With r²SCAN+D3(BJ)-ATM, we obtain for YZrInAl [P4mm, #99] a DOS within ~0.2 eV of E_F of 0.716 states/eV per atom and a ⟨v_F⟩ of 3.380 10⁵ m/s.